When Cs2LiInH6 (space group R-3m) is calculated with r2SCAN, the ΔHf is -0.22 eV/atom. When KNiF5 (space group P21) is calculated with r2SCAN, the ΔHf is -2.19 eV/atom.